First-principles data

Within r2SCAN, the (111) surface of ZnZrNb2O8 (space group P2) is found to have a surface energy γ of 1.22 J m⁻².
ScLa3O6 (space group Ia-3, No. 206) (temperature: 300, mass of: Sc, mass: 88.9) was studied in Boltzmann equation in PET-MAD, on a structure that the potential relaxed and DFT didn't, with Sc's mass set to 88.9, where its relative coherence contribution to the lattice thermal conductivity at 300 K (BTE, machine-learned potential, mass of one element modified) equals 19.92 %, its 4ph share of the total scattering rate of heat-carrying phonons at 300 K (phonon BTE with an ML potential, mass substitution on one element) equals 3.3 %, its Λ_50 at 300 K (phonon BTE, MLIP, mass of one element changed) equals 34.8 nm, its a-axis lattice thermal conductivity at 300 K (BTE, machine-learned potential, atomic mass of one element modified) equals 2.95 W/mK, its κ_ph,b (300 K, BTE with an ML potential, modified mass for one atomic species) equals 2.95 W/mK and its MLIP-based κ_ph parallel to c at 300 K from the Peierls–Boltzmann equation, with one element assigned a different atomic mass equals 2.95 W/mK.
Within r2SCAN, La2GeAs (space group Cmcm, No. 63) is found to have an atomic volume of 28.8 Å^3/atom.
Sc4TlS3 (space group P63/mmc, No. 194) was studied in Ziman's formula (on r2SCAN's electron-phonon coupling, with PBEsol's spin-orbit correction), where its phonon-limited TCR at 300 K equals 0.370 % per K.